First-principles data

## niobium disilicide (space group P6222), free-standing (10-10) slab, 0.37 nm thick,, 5 atomic layers, both faces Si-terminated and cut 0.66 Å above the next Si layer
r²SCAN results
g(E_F), electronic density of states per atom at the Fermi level: 0.516 states/(eV atom)

## titanium disilicide (space group Fddd), randomly distributed substitutional C on Si sites, 11.9 per 100 lattice sites, or 18% of the Si sites
LDA on PBEsol geometries results
remark: the lattice partly rebuilt itself on relaxing
g(E_F), electronic density of states per atom at the Fermi level: 0.43 states/(eV atom)

## tantalum mononitride (space group P-6m2), unsupported nanowire of diameter 0.57 nm with its axis along [10-10], made, 12 atoms per repeat, as Ta6N6
PBEsol + non-self-consistent spin-orbit coupling on rescaled r2SCAN geometries results
remark: run without spin, though it may be magnetic
smeared DOS at E_F (Fermi level inside the gap): 0.0564 states/(eV atom)

## PtAl (space group P213), free-standing 0.55 nm diameter [100] nanowire, 8 atoms per repeat, as Al4Pt4
PBEsol + non-self-consistent spin-orbit coupling on rescaled r2SCAN geometries results
remark: partly reconstructed from the ideal cut
g(E_F), electronic density of states per atom at the Fermi level: 0.475 states/(eV atom)

## copper (space group Fm-3m), free-standing (110) slab, 0.76 nm thick,, 6 atomic layers, with 5.5 Cl atoms/nm² adsorbed in an ordered layer on the top face
r²SCAN results
Fermi-level DOS normalized per conductor atom: 0.318 states/(eV atom)

## WC (space group P-6m2), free-standing 1.21 nm diameter [2-1-10] nanowire, 32 atoms per repeat, as W16C16
RPBE on rescaled r2SCAN geometries results
remark: functionals differ widely on its moments; its moments gain little, and may vanish with more k-points
g(E_F), electronic density of states per atom at the Fermi level: 0.452 states/(eV atom)

## Ir (space group Fm-3m), free-standing 1.11 nm thick (111) film, 5 atomic layers, with 7.8 N atoms/nm² adsorbed in an ordered layer on the top face
RPBE on rescaled r2SCAN geometries results
Fermi-level DOS normalized per conductor atom: 1.24 states/(eV atom)

## scandium trialuminide (space group Pm-3m), unsupported nanowire of diameter 0.95 nm with its axis along [110], made, 24 atoms per repeat, as Al18Sc6
r²SCAN results
g(E_F), electronic density of states per atom at the Fermi level: 0.399 states/(eV atom)

## tantalum disilicide (space group P6222), random distribution of silicon vacancies, 3.2 per 100 lattice sites, or 5% of the Si sites
GGA-PBEsol results
g(E_F), electronic density of states per atom at the Fermi level: 0.30 states/(eV atom)

## platinum (space group Fm-3m), free-standing (111) slab, 0.23 nm thick,, 1 atomic layer
r2SCAN on rescaled PBEsol geometries results
g(E_F), electronic density of states per atom at the Fermi level: 2.02 states/(eV atom)

## Al3Ti (space group I4/mmm), randomly placed Al atoms on Ti sites, D022 structure, 12.0 per 100 lattice sites, or 48% of the Ti sites
LDA on PBEsol geometries results
remark: a cell changed shape, which a film might not allow
g(E_F), electronic density of states per atom at the Fermi level: 0.44 states/(eV atom)

## titanium mononitride (space group Fm-3m), free-standing (100) slab, 0.64 nm thick,, 3 atomic layers, with 5.6 O atoms/nm² adsorbed in an ordered layer on the top face
r²SCAN results
remark: partly reconstructed from the ideal cut
Fermi-level DOS normalized per conductor atom: 0.365 states/(eV atom)